At the r2SCAN+rVV10 level, a free-standing (111) film of 5 cation layers cut from monoclinic (P21/c) Hf0.5Zr0.5O2 (Hf and Zr in alternate planes, with 1 HCl taken up on each face per 49 Å² cell) (remark: not checked against measurements; sensitive to the arrangement of H; the k-mesh can miss a band edge) shows an E_vac − E_CBM(bulk) at the surface with the higher vacuum level of 3.84 eV and an electron affinity from the bulk CBM at the surface with the lower vacuum level of 3.81 eV. According to HSE06 on r2SCAN+rVV10 geometries, a substrate-free HfO2 film with a thickness of 2 cation layers, cut parallel to the (111) plane of the polar Pca21 crystal (polar axis [001], coverage of 4 H2O per 45 Å² on each face, with 1 H⁺ per 45 Å² shifted from the positive face to the negative face) (remark: not checked against measurements; some molecules are loosely bound and turn easily; sensitive to the arrangement of H; the k-mesh can miss a band edge) has a bulk-based EA of the positively polarized surface of 0.75 eV and an electron affinity E_vac − E_C (bulk E_C, surface with negative bound polarization charge) of -0.31 eV.